DFT results

At the r2SCAN+rVV10 level, the reaction P-O + H2 → P-H + H-O of one molecule with one P-O bond in phosphosilicate glass (PSG) with P:Si = 1:8 (Si<sub>32</sub>P<sub>4</sub>O<sub>74</sub> model) (at one 1.59 Å bond picked as typical, with the attacked P bonded to 4 O, and the leaving O to 2 P at an angle of 133° to the bond) (remark: this method missed its lab check on reaction energies; the glass is a bond-switching model) shows a ΔE<sub>rxn</sub> (vs. free molecule + empty glass, negative = favourable) of 0.60 eV.
According to one-shot HSE06 on r2SCAN+rVV10 orbitals and geometries, a free-standing (111) film of 5 cation layers cut from polar orthorhombic (Pca21) HfO2 (polar axis c, with 2 × (F⁻ added on the positive face and O replaced by F on the negative face) per 45 Å² cell) (remark: not checked against measurements; includes the effect of the field from its faces' net charge) has an excess energy normalised to surface area, averaged over both sides, taking the crystal and free HF and H<sub>2</sub>O at 0 K as zero of 0.439 J m-2, a total energy referenced to the monoclinic (P21/c) bulk crystal and isolated HF and H<sub>2</sub>O at T = 0 K of 195.0 meV per cation and a reaction energy per pair of surface charges added to the bare film, consuming HF and releasing H<sub>2</sub>O (negative = favorable) of -2.572 eV.
At the ωB97M-V//r2SCAN+rVV10 level, the reaction O-SiMe3* + SiH2Cl2 → O-SiH2Cl* + SiMe3Cl (inhibitor's displacement; following O-H* + SiMe3(NMe2) → O-SiMe3* + HNMe2; the grafted Si is bonded to one O of the surface) on α-cristobalite SiO2(101) with 4.9 single silanols per nm² (1.63 nm² cell) (remark: not checked against measurements; other bonds change too) shows a reverse barrier from the adsorbed products of 2.12 eV.
At the DFT-r2SCAN level, an O atom (bonded to 3 In; 3.36 Å from the defect) at interstitial H (charge -1; as H on metal; nearest metals Zn at 1.6 Å, In at 2.1 Å, In at 3.1 Å, In at 3.6 Å and Zn at 3.6 Å) in amorphous In-Zn oxide (In:Zn = 2:1) (remark: not checked against measurements; a learned potential made the glass; usually not the lowest form at this charge; without the cell's charged background, about 0.2 eV higher per unit of positive charge; with the core hole its sign may differ) shows an initial-state O 1s core-level shift (CLS) from the mean O binding energy in the defect-free film of -0.27 eV and an O 1s binding energy shift without final-state effects, relative to the same atom in the absence of the defect of -0.08 eV.
According to DFT-PBEsol, the Σ21 (541)[-111] symmetric tilt grain boundary in bcc Nb (remark: the same calculation in r2SCAN missed its lab check; may depend on the cell's size) has a grain boundary energy per unit area of 0.995 J m-2.
According to binary-encounter-Bethe (BEB) theory on Hartree-Fock orbitals with an ωB97M-V threshold, gaseous GeCl2(OMe) (name: dichloro(methoxo)germanium) (remark: not checked against measurements) has a peak electron-impact total ionization cross section (TICS) of 12.9 Å² and a peak position of the electron-impact ionization cross section of 75 eV.
At the r2SCAN on r2SCAN+rVV10 geometries level, a surface Cu atom (bonded to 9 Cu, and to O of the adsorbate; level with the adsorbate-free surface's top heavy atom) beside reacted POCl3 (split into Cl2OP (on Cu) and Cl (on Cu)) on clean Cu(111) surface (coverage 1.14 per nm²) (remark: other products may be lower) shows a Cu Bader charge (ground state) of 0.19 e and a net Bader charge of the core-ionized copper atom, core-hole charge included of 0.69 e.
According to PBEsol ΔSCF on r2SCAN+rVV10 geometries, a C atom (in CH2; bonded to 2 H, and to 3 Ru of the surface) of the adsorbed product of the step Me* → CH2* + H* (earlier: Me is adsorbed alone) on clean Ru(0001) surface (coverage 0.99 per nm²) (remark: the product may have lower forms) has a C 1s binding energy (referenced to the Fermi level, calibrated to one measured line) of 283.73 eV.